## intermetallic Fe3CoPtNi7 in Pmmm, +1% biaxial strain in the (001) plane
rMS-RPBEl results
calculated band gap: 0.00 eV

## intermetallic Ta2Cu in Fmmm, on the lattice of Ta2Au
WC results
calculated band gap: 0.00 eV

## C2H4N2NiSe4 in P2_1/c, on the lattice of C2H4N2NiS4
HISS results
calculated band gap: 2.98 eV

## Ag2P2S7 in C2/m
DFT (r2SCAN) results
calculated band gap: 0.00 eV

## Sc5Co4Pb in P4/mmm
hybrid DFT (HSE06) results
remark: doubtful: it relaxed to a cell whose proportions differ from the given one's by over 8%
calculated band gap: 0.00 eV

## HoSb2O4Cl in P4/mmm
hybrid DFT (HSE06) results
calculated band gap: 1.71 eV

## intermetallic Pt4Cu5Al3 in P3m1
r²SCAN+rVV10 results
calculated band gap: 0.00 eV

## KRbNaHoF6 in F-43m
B3LYP results
calculated band gap: 7.20 eV

## intermetallic Nb3Ru in P4/mmm
DFT (LDA) results
calculated band gap: 0.00 eV

## intermetallic Ta4IrZn3 in Pmmm
HISS results
calculated band gap: 0.00 eV

## CrHgO2 in R-3m, spins up-up-down-down
hybrid DFT (HSE06) results
calculated band gap: 0.00 eV

## Mg2CdSnO4 (magnesium cadmium tin oxide) in Imm2
hybrid DFT (HSE06) results
calculated band gap: 1.59 eV